Simulation summary

r²SCAN run on CaH2P4O12 [P21/c], at 300 K finished: κ_lat (a axis) = 2.0 W m-1 K-1, lattice thermal conductivity along [010] = 2.0 W m-1 K-1, lattice thermal conductivity κ_l in the c direction = 3.5 W m-1 K-1
r²SCAN with HSE06 band edges run on BiScO4 [Cmmm], Bi on Sc's site, in equilibrium with the phases into which the crystal would decompose (remark: further charges may be stable) finished: midgap formation energy = -1.13 eV
r²SCAN run on ordered Ta₀.₅Nb₀.₅Ir [P4/mmm, no. 123] finished: EFG V_zz (Ta) = 0.40 ×10²¹ V/m², Ta quadrupolar coupling constant C_Q (absolute value) = 30.6 MHz, highest Ta NQR frequency = 6.56 MHz, EFG V_zz (Nb) = -0.25 ×10²¹ V/m²
r²SCAN run on AuCa₅Zn₂ [I4/mcm, no. 140] finished: EFG V_zz (Au) = -12.0 ×10²¹ V/m², (V_xx − V_yy)/V_zz at the Au site = 0.00, Au quadrupolar coupling constant C_Q (absolute value) = 158 MHz, highest Au NQR frequency = 79.2 MHz